With r²SCAN+rVV10, we obtain for L12 MnNi3 in Pm-3m a magnetic moment of 1.4 Bohr magnetons per atom. In the lab, it shows a saturation moment per atom of 1.015 μB (ordered, annealed 3 weeks at 470 C, extrapolated to infinite field and 0 K, specific magnetization).
Calculations on VWO5 in Amm2 with PBE+rVV10L yield a magnetic moment of 0.1 Bohr magnetons per atom.